DFT results

At the r2SCAN+rVV10 level, InGaSe₃ (No. 11) shows an intralayer electron effective mass of 0.29 m_e, a density of states effective mass for electrons of 0.64 m_e, a conduction band effective density of states Nc at 300 K of 1.3e+19 cm^-3, an energy separation to the next conduction band of 0.92 eV, an effective mass of a hole (m*h) of 0.75 m_e and an in-plane hole mass of 0.52 m_e.
According to r2SCAN+rVV10, TaOBr₂ (No. 12) has an intralayer electron effective mass of 0.63 m_e, a density of states effective mass for electrons of 1.3 m_e, a conduction band effective density of states Nc at 300 K of 3.7e+19 cm^-3, an energy separation to the next conduction band of 0.42 eV, an effective mass of a hole (m*h) of 5.8 m_e and an in-plane hole mass of 6.5 m_e.
At the r2SCAN+rVV10 level, Na₂H₂P₂O₆·6H₂O (No. 15) shows an intralayer electron effective mass of 0.74 m_e, a density of states effective mass for electrons of 0.83 m_e, a conduction band effective density of states Nc at 300 K of 1.9e+19 cm^-3, an energy separation to the next conduction band of 0.48 eV, an effective mass of a hole (m*h) of 4.7 m_e and an in-plane hole mass of 16 m_e.
According to r2SCAN+rVV10, CrSAt (No. 59) has an intralayer electron effective mass of 0.52 m_e, a density of states effective mass for electrons of 2.5 m_e, a conduction band effective density of states Nc at 300 K of 9.9e+19 cm^-3, a splitting between the lowest CB and the next like-spin CB of 0.00 eV, an energy separation to the opposite-spin conduction band minimum of 1.12 eV and an effective mass of a hole (m*h) of 0.61 m_e.
At the r2SCAN+rVV10 level, (NH₄)₃Zr₂(SO₄)F₉·2H₂O (No. 12) shows an intralayer electron effective mass of 36 m_e, a density of states effective mass for electrons of 17 m_e, a conduction band effective density of states Nc at 300 K of 1.8e+21 cm^-3, an energy separation to the next conduction band of 0.00 eV, an effective mass of a hole (m*h) of 25 m_e and an in-plane hole mass of 16 m_e.
At the r2SCAN+rVV10 level, C₁₂H₁₂CaN₂O₈ (No. 14) shows an intralayer electron effective mass of 5.0 m_e, a density of states effective mass for electrons of 5.0 m_e, a conduction band effective density of states Nc at 300 K of 2.8e+20 cm^-3, an energy separation to the next conduction band of 0.00 eV, an effective mass of a hole (m*h) of 18 m_e and an in-plane hole mass of 16 m_e.
According to r2SCAN+rVV10, Cs₈CmO₆ (No. 2) has an intralayer electron effective mass of 7.2 m_e, a density of states effective mass for electrons of 4.2 m_e, a conduction band effective density of states Nc at 300 K of 2.2e+20 cm^-3, a splitting between the lowest CB and the next like-spin CB of 0.35 eV, an energy separation to the opposite-spin conduction band minimum of 0.45 eV and an effective mass of a hole (m*h) of 31 m_e.
According to r2SCAN+rVV10, C₂₀H₂₀CoN₂O₈ (No. 2) has an intralayer electron effective mass of 3.9 m_e, a density of states effective mass for electrons of 5.0 m_e, a conduction band effective density of states Nc at 300 K of 2.8e+20 cm^-3, a splitting between the lowest CB and the next like-spin CB of 0.11 eV, a m*_DOS,h of 17 m_e and an effective density of states at the valence band edge at 300 K of 1.7e+21 cm^-3.